First-principles data

low-density amorphous InGaZnO4 (5.53 g/cm³), Ga atom (bonded to 4 O; 3.33 Å from the defect) at an O vacancy holding one H (charge -1; as H on metal; the missing O was bonded to 1 Ga and 2 Zn; nearest metals Ga at 1.6 Å, Zn at 2.4 Å, Zn at 2.8 Å, Zn at 3.3 Å and Ga at 3.3 Å) by HSE06 on r²SCAN geometries (remark: such values missed their lab check; a learned potential made the glass; metals trap two of the electrons, and in HSE06 such forms are almost never as stable as charge +1) -> ⁷¹Ga quadrupole coupling constant (C_Q) -13.6 MHz
(101) face of alpha-cristobalite SiO2 carrying 4.9 hydroxyls per square nanometre as single silanols, C atom (bonded to 3 C and Mg; one of 2 alike) of intact adsorbed Mg(EtCp)2, coverage 0.61 per nm² by r²SCAN on r²SCAN+rVV10 geometries -> Bader atomic charge q(C) in the electronic ground state -0.18 e, final-state Bader charge of C, including the core-hole charge -1.27 e, increase in the adsorbate's Bader electron population with the core hole (an overestimate of the charge transfer) 0.06, spread of initial-state C 1s binding-energy shifts over like sites (maximum minus minimum) 0.13 eV